DFT results

Q: What does SCAN+rVV10 give for S replacing P (S_{P}) (9-fold site) in TiIrP in P31m, trigonal (1 in 9)?
A: The calculated gap between filled and empty levels is 0.000 eV.